DFT results

[r2SCAN] cubic Pd2Si (Fm-3m), (001) plane strained biaxially by +1.5%: DOS within ~0.2 eV of E_F = 0.443 states/eV per atom, Fermi velocity averaged over the Fermi surface = 7.185 10⁵ m/s, strain energy E_s = -1.139 meV/atom, mean in-plane normal stress in the tension-positive convention = 1.590 GPa